DFT results

Compound & Space group & Case & Method & Relative coherence contribution to the lattice thermal conductivity at 300 K (BTE, machine-learned potential) [%] & Fractional four-phonon scattering rate Γ4/Γ_tot of heat-carrying phonons at 300 K from the Boltzmann transport equation (BTE) using an ML interatomic potential [%] & Phonon mean free path at 50% cumulative lattice thermal conductivity at 300 K (BTE, machine-learning potential) [nm] \\
\hline
tetragonal sodium lutetium fluoride (NaLuF₄) & I4₁/amd & temperature: 300 & Boltzmann equation in PET-MAD, on a structure that the potential relaxed and DFT didn't & 18 & 9 & 15.1 \\
TlCuSnSe3 & C2/m & temperature: 300 & Boltzmann equation in PET-MAD, on a structure that the potential relaxed and DFT didn't & 23 & 16 & 4.1 \\
Cu2BeSiSe4 & I-4 & temperature: 300 & Boltzmann equation in PET-MAD, on a structure that the potential relaxed and DFT didn't & 2 & 11 & 129.7 \\
rhombohedral rhodium sesquisulfide (Rh₂S₃) & R-3 & temperature: 300 & Boltzmann equation in PET-MAD, on a structure that the potential relaxed and DFT didn't & 3 & 5 & 32.7 \\